DFT results

With r²SCAN+rVV10, we obtain for CsCl-type ScIr(110) surface (6.8 Å film) a work function of 4.34 eV.
Calculations on a (100) film of Sc2AlN3 (about 11 Å thick ({211} on the underlying cubic axes), with In for the outermost Sc) with PBEsol yield a work function of 5.05 eV.
Calculations on LaFeSi2(100) surface (Cmcm, No. 63) (8.2 Å film) with BEEF-vdW yield a work function of 3.78 eV.
Calculations on ScHf2Zr3N6(010) surface (C2/m, No. 12) (9.6 Å film) with HSE06 yield a work function of 2.66 eV.
With r2SCAN, we obtain for NiCu(10-10) surface (P63/mmc, No. 194) (6.4 Å film) (remark: doubtful) a work function of 4.78 eV.
With HSE12s, we obtain for VFePtPd(100) surface (I-4m2, No. 119) (3.8 Å film) (remark: doubtful) a work function of 4.28 eV.
Calculations on Zr6PdIn(100) surface (I4/mmm, No. 139) (11.0 Å film) with WC yield a work function of 3.22 eV.
With LDA, we obtain for the (010) surface of Sn6SSe5 (C2/m) (18.9 Å film) a work function of 4.45 eV.
Calculations on the (001) surface of NbVMo3 (Cmcm) (6.6 Å film) with r2SCAN yield a work function of 4.67 eV.
Calculations on V5Sb4(110) surface (I4/m, No. 87) (6.9 Å film) with LDA yield a work function of 4.60 eV.
With HSE06, we obtain for TiAg4(100) surface (I4/m, No. 87) (9.6 Å film) a work function of 4.33 eV.
With HSE03, we obtain for the (100) surface of ZrIrCu (Cmcm) (4.2 Å film) a work function of 4.61 eV.